r2SCAN+rVV10 run on monoclinic Ge3SeS2 (P21/m, No. 11), absolute temperature 300 K finished: median speed (heat carriers along the worst direction) = 1.5 km/s, median lifetime (heat carriers along the worst direction) = 15 ps
r2SCAN+rVV10 run on trigonal ordered W0.5Mo0.5S2 (P-3m1, No. 164), absolute temperature 600 K finished: median speed (heat carriers along the worst direction) = 1.5 km/s, median lifetime (heat carriers along the worst direction) = 67 ps
r2SCAN meta-GGA run on RbAu(IO3)4 (C2), at 300 K finished: median speed (heat carriers along the worst direction) = 1.0 km/s, median lifetime (heat carriers along the worst direction) = 8.8 ps
r2SCAN+rVV10 run on 2H-SnS2, absolute temperature 600 K finished: median speed (heat carriers along the best direction) = 2.8 km/s, median lifetime (heat carriers along the best direction) = 7.1 ps
r2SCAN+rVV10 run on monoclinic K2Pd2USe4 (C2/m, No. 12), absolute temperature 300 K finished: median speed (heat carriers along the best direction) = 1.3 km/s, median lifetime (heat carriers along the best direction) = 9.1 ps
r2SCAN+U run on trigonal MnGeTeO6 (P-31c, No. 163), absolute temperature 300 K finished: median speed (heat carriers along the worst direction) = 2.1 km/s, median lifetime (heat carriers along the worst direction) = 14 ps
r2SCAN+rVV10 run on rhombohedral MnPS3 (R-3, No. 148), absolute temperature 300 K finished: median speed (heat carriers along the best direction) = 2.9 km/s, median lifetime (heat carriers along the best direction) = 11 ps
r2SCAN meta-GGA run on orthorhombic BiGaO3 (Pcca, No. 54), absolute temperature 300 K finished: median speed (heat carriers along the best direction) = 1.7 km/s, median lifetime (heat carriers along the best direction) = 7.2 ps
r2SCAN+rVV10 run on monoclinic MgGeO3 (P21/m, No. 11), absolute temperature 300 K finished: median speed (heat carriers along the worst direction) = 1.7 km/s, median lifetime (heat carriers along the worst direction) = 9.9 ps
r2SCAN+U run on orthorhombic MgCrBO4 (Pnma, No. 62), absolute temperature 600 K finished: median speed (heat carriers along the worst direction) = 3.6 km/s, median lifetime (heat carriers along the worst direction) = 5.6 ps
r2SCAN meta-GGA run on Ta3S2 (Aem2), at 600 K finished: median speed (heat carriers along the best direction) = 1.7 km/s, median lifetime (heat carriers along the best direction) = 15 ps
r2SCAN+rVV10 run on monoclinic Na2Ca3Br8 (C2/m, No. 12), absolute temperature 300 K finished: median speed (heat carriers along the worst direction) = 0.79 km/s, median lifetime (heat carriers along the worst direction) = 6.2 ps
r2SCAN meta-GGA run on monoclinic AgPdF4 (C2/m, No. 12), absolute temperature 300 K finished: median speed (heat carriers along the worst direction) = 2.0 km/s, median lifetime (heat carriers along the worst direction) = 3.1 ps
r2SCAN+rVV10 run on PbS (Pnma), at 300 K finished: median speed (heat carriers along the best direction) = 1.3 km/s, median lifetime (heat carriers along the best direction) = 6.3 ps
r2SCAN meta-GGA run on tetragonal La2MgO2Se2 (P-4m2, No. 115), absolute temperature 300 K finished: median speed (heat carriers along the best direction) = 1.7 km/s, median lifetime (heat carriers along the best direction) = 8.8 ps
r2SCAN+rVV10 run on CrGeSe3 (R-3), at 300 K finished: median speed (heat carriers along the best direction) = 2.3 km/s, median lifetime (heat carriers along the best direction) = 38 ps
r2SCAN meta-GGA run on tetragonal AcOBr (P4/nmm, No. 129), absolute temperature 300 K finished: median speed (heat carriers along the worst direction) = 0.85 km/s, median lifetime (heat carriers along the worst direction) = 13 ps
r2SCAN meta-GGA run on Ca3Ga2P4 (Pnnm), at 600 K finished: median speed (heat carriers along the worst direction) = 2.2 km/s, median lifetime (heat carriers along the worst direction) = 6.1 ps
r2SCAN+rVV10 run on monoclinic BiCrSe3 (P21/m, No. 11), absolute temperature 300 K finished: median speed (heat carriers along the worst direction) = 1.1 km/s, median lifetime (heat carriers along the worst direction) = 140 ps
r2SCAN meta-GGA run on monoclinic Sm4N2S3 (C2/m, No. 12), absolute temperature 600 K finished: median speed (heat carriers along the worst direction) = 1.7 km/s, median lifetime (heat carriers along the worst direction) = 10 ps
r2SCAN+rVV10 run on monoclinic ordered Y2Te0.5Se2.5 (C2/m, No. 12), absolute temperature 300 K finished: median speed (heat carriers along the best direction) = 1.6 km/s, median lifetime (heat carriers along the best direction) = 11 ps
r2SCAN+rVV10 run on trigonal Mn2Ga2S5 (P-3m1, No. 164), absolute temperature 300 K finished: median speed (heat carriers along the best direction) = 2.2 km/s, median lifetime (heat carriers along the best direction) = 8.2 ps
r2SCAN meta-GGA run on NbO2 (P-1), at 300 K finished: median speed (heat carriers along the worst direction) = 2.0 km/s, median lifetime (heat carriers along the worst direction) = 9.7 ps
r2SCAN meta-GGA run on monoclinic AgTiTeO6 (C2/c, No. 15), absolute temperature 600 K finished: median speed (heat carriers along the best direction) = 2.0 km/s, median lifetime (heat carriers along the best direction) = 5.4 ps
r2SCAN+rVV10 run on monoclinic RhSbS4 (C2/m, No. 12), absolute temperature 300 K finished: median speed (heat carriers along the best direction) = 3.0 km/s, median lifetime (heat carriers along the best direction) = 26 ps
r2SCAN+U run on ZnNi3O7 (R-3), at 600 K finished: median speed (heat carriers along the worst direction) = 3.0 km/s, median lifetime (heat carriers along the worst direction) = 29 ps
r2SCAN+U+rVV10 run on rhombohedral Mn3PtO8 (R-3m, No. 166), absolute temperature 300 K finished: median speed (heat carriers along the best direction) = 3.4 km/s, median lifetime (heat carriers along the best direction) = 30 ps
r2SCAN meta-GGA run on orthorhombic GaCrSe3 (Pnma, No. 62), absolute temperature 600 K finished: median speed (heat carriers along the worst direction) = 1.5 km/s, median lifetime (heat carriers along the worst direction) = 46 ps
r2SCAN meta-GGA run on SrRu2O6 (P-31m), at 300 K finished: median speed (heat carriers along the worst direction) = 1.6 km/s, median lifetime (heat carriers along the worst direction) = 11 ps
r2SCAN meta-GGA run on triclinic CuNbO3F (P-1, No. 2), absolute temperature 600 K finished: median speed (heat carriers along the best direction) = 2.5 km/s, median lifetime (heat carriers along the best direction) = 3.5 ps
r2SCAN meta-GGA run on YAuO3 (P21/m), at 300 K finished: median speed (heat carriers along the best direction) = 2.2 km/s, median lifetime (heat carriers along the best direction) = 13 ps
r2SCAN meta-GGA run on monoclinic Ge2P2S6 (P21/c, No. 14), absolute temperature 600 K finished: median speed (heat carriers along the worst direction) = 1.5 km/s, median lifetime (heat carriers along the worst direction) = 7.4 ps